Compound, Space group, Case, Method, Remark, Result
α-quartz SiO2, P3221, "F on O's site next to Hf on Si's site, net spin 0 μB at charge +1 and 1 μB at charge 0, in a metastable form at charge +1", DFT-HSE06, it has rearranged away from the named sites; one charge is never the lowest (negative U); one vibration describes it poorly; such values missed their lab check, "Huang–Rhys S of the final charge state +1 after a vertical transition at the geometry of charge state 0 110; ħω_eff, charge state q = +1, along the +1/0 configuration coordinate 33 meV; ħω_eff, charge state q = 0, along the +1/0 configuration coordinate 31 meV; luminescence band width at 0 K for capture of a hole by the defect with charge 0 0.72 eV"
alpha-Al2O3, R-3c, "Te on O's site, net spin 0 μB at charge 0 and 1 μB at charge -1", DD-r²SCAN, one charge is never the lowest (negative U); one vibration describes it poorly; such values missed their lab check, "Huang–Rhys S of the final charge state 0 after a vertical transition at the geometry of charge state -1 92; ħω_eff, charge state q = 0, along the 0/-1 configuration coordinate 27 meV; ħω_eff, charge state q = -1, along the 0/-1 configuration coordinate 32 meV; luminescence band width at 0 K for capture of a hole by the defect with charge -1 0.68 eV"